When As2SSe2 in R-3m (-1.2% uniaxial deformation along [11-20]) is calculated with r2SCAN+D3(BJ) (remark: doubtful), the hole effective mass (harmonic mean over directions) is 0.465 m0.

When HfZrPt12In2 in I4/mmm ((110) plane strained biaxially by +4.5%) is calculated with DFT-r2SCAN, the lattice strain perpendicular to the (110) planes is -5.320 %.

When Nb3Cr in P63/mmc is calculated with SevenNet-l3i5 (machine-learned potential), the E_f is 0.22 eV per atom.

When SnTiO3 in Amm2 is calculated with DFT-r2SCAN, the conduction-band effective mass is 1.11 m0.